First-principles data

compound	space group	system	functional	remark	result
scandium tantalum nitride (ScTaN₂)	P6₃/mmc	-	DFT-r2SCAN	-	shear modulus 212 GPa; Young's modulus of elasticity 512 GPa
EuNiIn4	Cmcm	-	DFT-r2SCAN	-	incompressibility 62 GPa
lithium iridium fluoride (LiIrF₅)	C2/c	-	DFT-r2SCAN	-	mass per unit volume 5.41 g/cm³; decomposition energy (negative if stable) 18 meV/atom; cohesion energy 3.97 eV atom⁻¹
calcium gold silicide (CaAu₃Si)	P4/nmm	(101)-oriented surface	DFT-r2SCAN	-	surface energy σ 0.83 J/m²
bismuth oxide (Bi₁₆O₂₅)	I4̄2m	-	DFT-HSE06	-	computed band gap Eg 0.57 eV
lead tin telluride (PbSn₃Te₄)	Pm3̄m	-	r2SCAN+rVV10	-	volume 32.4 Å^3/atom
aluminum vanadium fluoride (Al₂VF₉)	P3̄m1	-	a test of r2SCAN+U's magnetic order (no splitting calculated)	not an altermagnet	average altermagnetic spin splitting (HSE06) 0.000 eV
potassium barium tantalum oxide (K₂BaTa₂O₇)	I4/mmm	-	DFT-r2SCAN	-	incompressibility 110 GPa